formula, space group, system, functional, lattice thermal conductivity in its best direction at 300 K by the Boltzmann equation in r2SCAN [W/(m K)], mean lattice thermal conductivity with one isotope of each element at 300 K by the Boltzmann equation in r2SCAN [W/(m K)], share of the heat-carrying phonons' scattering that is by four-phonon collisions at 300 K by the Boltzmann equation in r2SCAN [%], free path beyond which half of the heat is carried at 300 K by the Boltzmann equation in r2SCAN [nm], lattice thermal conductivity along a at 300 K by the Boltzmann equation in r2SCAN [W/(m K)], lattice thermal conductivity along b at 300 K by the Boltzmann equation in r2SCAN [W/(m K)]
Hf2TiO6, Pbcn, "temperature: 300, grain: 20", r²SCAN, 4.49, 3.89, 3.8, 21.0, 4.42, 2.63